crystal  space group  theory  result
KCa2(HPO4)(H2PO4)3·2H2O  P1  DFT-r2SCAN  spontaneous polarization 3.3 μC cm⁻²; barrier height for polarisation switching, upper bound 3.8 meV per atom; upper bound to the double-well depth of the polar distortion 3.8 meV per atom; upper bound on the ideal switching field 26.1 MV/cm; E_nonpolar − E_polar 3.8 meV per atom
monoclinic CaVO(AsO₄)  P2₁  DFT-r2SCAN  spontaneous polarization 2.3 μC cm⁻²; barrier height for polarisation switching, upper bound 1.6 meV per atom; upper bound to the double-well depth of the polar distortion 1.6 meV per atom; upper bound on the ideal switching field 22.3 MV/cm; E_nonpolar − E_polar 1.6 meV per atom
rhombohedral ZnSe (zinc(II) selenide)  R3m  DFT-r2SCAN  spontaneous polarization 57.7 μC cm⁻²; barrier height for polarisation switching, upper bound 290 meV per atom; upper bound to the double-well depth of the polar distortion 290 meV per atom; upper bound on the ideal switching field 74.8 MV/cm; E_nonpolar − E_polar 290 meV per atom
orthorhombic InCl (indium monochloride)  Cmcm  r2SCAN+rVV10  spontaneous polarization 0.0 μC cm⁻²
Na6PbO5  I4mm  DFT-r2SCAN  spontaneous polarization 61.2 μC cm⁻²; barrier height for polarisation switching, upper bound 70.0 meV per atom; upper bound to the double-well depth of the polar distortion 70.0 meV per atom; upper bound on the ideal switching field 21.8 MV/cm; E_nonpolar − E_polar 70.0 meV per atom
LiTcO4·3H2O  P63mc  r2SCAN+rVV10  spontaneous polarization 57.9 μC cm⁻²; barrier height for polarisation switching, upper bound 138 meV per atom; upper bound to the double-well depth of the polar distortion 138 meV per atom; upper bound on the ideal switching field 104 MV/cm; E_nonpolar − E_polar 138 meV per atom
orthorhombic TiO(IO₃)₂  Cmc2₁  r2SCAN+rVV10  spontaneous polarization 11.3 μC cm⁻²; barrier height for polarisation switching, upper bound 1.3 meV per atom; upper bound to the double-well depth of the polar distortion 1.3 meV per atom; upper bound on the ideal switching field 1.9 MV/cm; E_nonpolar − E_polar 1.3 meV per atom
Zn3BeO4  Pmn21  DFT-r2SCAN  spontaneous polarization 94.7 μC cm⁻²; barrier height for polarisation switching, upper bound 136 meV per atom; upper bound to the double-well depth of the polar distortion 136 meV per atom; upper bound on the ideal switching field 35.0 MV/cm; E_nonpolar − E_polar 136 meV per atom
orthorhombic Zn₂VN₃  Cmc2₁  DFT-r2SCAN  spontaneous polarization 123 μC cm⁻²; barrier height for polarisation switching, upper bound 147 meV per atom; upper bound to the double-well depth of the polar distortion 147 meV per atom; upper bound on the ideal switching field 29.2 MV/cm; E_nonpolar − E_polar 147 meV per atom
rhombohedral CaY₂SnO₆  R3  DFT-r2SCAN  spontaneous polarization 77.3 μC cm⁻²; barrier height for polarisation switching, upper bound 111 meV per atom; upper bound to the double-well depth of the polar distortion 40.6 meV per atom; upper bound on the ideal switching field 61.6 MV/cm; E_nonpolar − E_polar 40.6 meV per atom
monoclinic Ag₅ScF₈  C2  DFT-r2SCAN  spontaneous polarization 5.5 μC cm⁻²; barrier height for polarisation switching, upper bound 29.2 meV per atom; upper bound to the double-well depth of the polar distortion -13.0 meV per atom; upper bound on the ideal switching field 176 MV/cm; E_nonpolar − E_polar -9.6 meV per atom
trigonal Zn₅SeS₄  P3m1  DFT-r2SCAN  spontaneous polarization 62.3 μC cm⁻²; barrier height for polarisation switching, upper bound 165 meV per atom; upper bound to the double-well depth of the polar distortion 165 meV per atom; upper bound on the ideal switching field 50.6 MV/cm; E_nonpolar − E_polar 165 meV per atom
monoclinic Mg₂V₃O₈  C2/m  r2SCAN+U  spontaneous polarization 0.0 μC cm⁻²
Sr2NbN3  Cmc21  DFT-r2SCAN  spontaneous polarization 57.8 μC cm⁻²; barrier height for polarisation switching, upper bound 120 meV per atom; upper bound to the double-well depth of the polar distortion 120 meV per atom; upper bound on the ideal switching field 30.4 MV/cm; E_nonpolar − E_polar 120 meV per atom
monoclinic Bi₈Ti₄O₂₁  C2  DFT-r2SCAN  spontaneous polarization 56.7 μC cm⁻²; barrier height for polarisation switching, upper bound 30.4 meV per atom; upper bound to the double-well depth of the polar distortion 30.4 meV per atom; upper bound on the ideal switching field 9.9 MV/cm; E_nonpolar − E_polar 30.4 meV per atom
monoclinic SiO₂ (silicon dioxide)  Cm  DFT-r2SCAN  spontaneous polarization 0.0 μC cm⁻²; barrier height for polarisation switching, upper bound 0.0 meV per atom; upper bound to the double-well depth of the polar distortion 0.0 meV per atom; E_nonpolar − E_polar 0.0 meV per atom
tetragonal CsV₄Se₈O₂₄Cl  I4  r2SCAN+U  spontaneous polarization 20.8 μC cm⁻²; barrier height for polarisation switching, upper bound 11.7 meV per atom
orthorhombic Ba₂MgHfS₅  Cmc2₁  r2SCAN+rVV10  spontaneous polarization 25.9 μC cm⁻²; barrier height for polarisation switching, upper bound 48.2 meV per atom; upper bound to the double-well depth of the polar distortion 48.2 meV per atom; upper bound on the ideal switching field 41.4 MV/cm; E_nonpolar − E_polar 48.2 meV per atom
monoclinic Bi₂CoMnO₆  C2/c  r2SCAN+U  spontaneous polarization 0.0 μC cm⁻²
monoclinic InGa₃O₆  Cm  DFT-r2SCAN  spontaneous polarization 46.6 μC cm⁻²; barrier height for polarisation switching, upper bound 21.8 meV per atom; upper bound to the double-well depth of the polar distortion -10.1 meV per atom; upper bound on the ideal switching field 15.6 MV/cm; E_nonpolar − E_polar -10.1 meV per atom
rhombohedral Ca₂YBiO₆  R3  DFT-r2SCAN  spontaneous polarization 48.7 μC cm⁻²; barrier height for polarisation switching, upper bound 30.7 meV per atom; upper bound to the double-well depth of the polar distortion 18.3 meV per atom; upper bound on the ideal switching field 24.7 MV/cm; E_nonpolar − E_polar 18.3 meV per atom
rhombohedral Mg₂TaVO₆  R3  r2SCAN+U  spontaneous polarization 75.7 μC cm⁻²; barrier height for polarisation switching, upper bound 63.7 meV per atom
Al2O3  Pna21  DFT-r2SCAN  spontaneous polarization 27.3 μC cm⁻²; barrier height for polarisation switching, upper bound 30.1 meV per atom; upper bound to the double-well depth of the polar distortion 30.1 meV per atom; upper bound on the ideal switching field 30.5 MV/cm; E_nonpolar − E_polar 30.1 meV per atom
Sr4BiO7  P21  DFT-r2SCAN  spontaneous polarization 5.8 μC cm⁻²; barrier height for polarisation switching, upper bound 18.2 meV per atom; upper bound to the double-well depth of the polar distortion 18.2 meV per atom; upper bound on the ideal switching field 62.1 MV/cm; E_nonpolar − E_polar 18.2 meV per atom
monoclinic CaTeO₃ (calcium tellurite)  P2₁  DFT-r2SCAN  spontaneous polarization 14.7 μC cm⁻²; barrier height for polarisation switching, upper bound 16.3 meV per atom; upper bound to the double-well depth of the polar distortion 16.3 meV per atom; upper bound on the ideal switching field 15.9 MV/cm; E_nonpolar − E_polar 16.3 meV per atom
orthorhombic SrAl₄S₇  Pmn2₁  DFT-r2SCAN  spontaneous polarization 39.8 μC cm⁻²; barrier height for polarisation switching, upper bound 66.9 meV per atom; upper bound to the double-well depth of the polar distortion 66.9 meV per atom; upper bound on the ideal switching field 38.3 MV/cm; E_nonpolar − E_polar 66.9 meV per atom
rhombohedral Sr₃Sc₄O₉  R3  DFT-r2SCAN  spontaneous polarization 6.8 μC cm⁻²; barrier height for polarisation switching, upper bound 0.1 meV per atom; upper bound to the double-well depth of the polar distortion 0.1 meV per atom; E_nonpolar − E_polar 0.1 meV per atom
CaNiO3  P63mc  r2SCAN+U  spontaneous polarization 46.3 μC cm⁻²; barrier height for polarisation switching, upper bound 16.4 meV per atom; upper bound to the double-well depth of the polar distortion -54.6 meV per atom; upper bound on the ideal switching field 7.8 MV/cm; E_nonpolar − E_polar 16.4 meV per atom
tetragonal CrSnF₄  I4₁md  r2SCAN+U  spontaneous polarization 76.4 μC cm⁻²; barrier height for polarisation switching, upper bound 186 meV per atom
Zn2NCl  Pna21  DFT-r2SCAN  spontaneous polarization 4.3 μC cm⁻²; barrier height for polarisation switching, upper bound 0.5 meV per atom; upper bound to the double-well depth of the polar distortion 0.5 meV per atom; upper bound on the ideal switching field 1.7 MV/cm; E_nonpolar − E_polar 0.5 meV per atom
orthorhombic MgMnSe₂  Pna2₁  r2SCAN+rVV10  spontaneous polarization 52.3 μC cm⁻²; barrier height for polarisation switching, upper bound 53.9 meV per atom; upper bound to the double-well depth of the polar distortion 4.1 meV per atom; upper bound on the ideal switching field 22.9 MV/cm; E_nonpolar − E_polar 50.8 meV per atom
monoclinic BiGaO₃  Cm  DFT-r2SCAN  spontaneous polarization 153 μC cm⁻²; barrier height for polarisation switching, upper bound 190 meV per atom; upper bound to the double-well depth of the polar distortion 190 meV per atom; upper bound on the ideal switching field 30.7 MV/cm; E_nonpolar − E_polar 190 meV per atom